DFT results

1. TaVSn4S2Se10, two-dimensional crystal: DFT-PBEsol (remark: doubtful: it includes the strain energy of another functional's geometry) formation energy -0.4 eV per atom
2. MnBi2Se2Te2 (R-3m): DFT-PBE (remark: doubtful: it includes the strain energy of another functional's geometry) formation energy -0.2 eV per atom